With DFT-PBEsol, we obtain for monoclinic ordered CdPbAs0.5PSb0.5 (C2) a wavenumber of the lowest-lying optical phonon at the Brillouin zone centre (negative if imaginary) of 36.54 cm⁻¹.
Calculations on CaZnMo2O8 (I-4) with SG4 yield a relative permittivity εr (electronic contribution, averaged over directions) of 4.755, a n_avg (long-wavelength limit, mean over directions) of 2.180 and a double refraction (ne − no) of -0.021.
With DFT-PBEsol, we obtain for B4PAs2Sb (Pmm2) a Hill-averaged shear modulus GH of 121.3 GPa, a modulus of elasticity (Hill average) of 280.4 GPa, a polycrystalline Poisson's ratio ν (Hill average) of 0.155, a HV (empirical estimate) of 18.32 GPa and a longitudinal acoustic velocity (polycrystalline average) of 7.614 km s⁻¹.
Calculations on tetragonal tungsten titanium carbide W2TiC3 (I4/mmm) with DFT-PBEsol yield an elastic stiffness coefficient c33 of 751.2 GPa, an elastic stiffness coefficient c44 of 149.8 GPa, a polycrystalline Poisson's ratio ν (Hill average) of 0.248, a longitudinal acoustic velocity (polycrystalline average) of 7.091 km s⁻¹, a transverse wave speed cT in a polycrystalline solid of 4.106 km s⁻¹ and a Debye temperature from elastic constants of 627.0 K.